With r²SCAN+rVV10, we obtain for a polar o-phase (Pca21) HfO₂ (010) film with 6 layers of metal ions and vacuum on both sides (polar axis c, with 2 NH3 taken up on each face per 26 Å² cell) (remark: not checked against measurements) a change from the bulk in the spacing between cation layers 1 and 2 (counted from the surface, mean of both faces) of -1.8 %, a change from the bulk in the spacing between cation layers 2 and 3 (counted from the surface, mean of both faces) of 0.1 % and a change from the bulk in the spacing between cation layers 3 and 4 (counted from the surface, mean of both faces) of -0.4 %.
Calculations on an unsupported 2-cation-layer ZrO₂ (1̄11) slab cleaved from the monoclinic P21/c phase (with 4 H2O taken up on each face per 44 Å² cell) with r²SCAN+rVV10 (remark: not checked against measurements) yield a change from the bulk in the spacing between cation layers 1 and 2 (counted from the surface, mean of both faces) of -0.3 %.
Calculations on a polar o-phase (Pca21) Hf₀.₅Zr₀.₅O₂ (111) film with 6 layers of metal ions and vacuum on both sides (polar axis c, Hf and Zr in alternate planes, with 1 × (OH⁻ added on the positive face and H⁺ added on the negative face) per 45 Å² cell) with r²SCAN+rVV10 (remark: not checked against measurements) yield a change from the bulk in the spacing between cation layers 1 and 2 (counted from the polarization's positive face) of 0.4 %, a change from the bulk in the spacing between cation layers 2 and 3 (counted from the polarization's positive face) of -0.2 %, a change from the bulk in the spacing between cation layers 3 and 4 (counted from the polarization's positive face) of -0.1 %, a change from the bulk in the spacing between cation layers 4 and 5 (counted from the polarization's positive face) of 0.1 % and a change from the bulk in the spacing between cation layers 5 and 6 (counted from the polarization's positive face) of -0.4 %.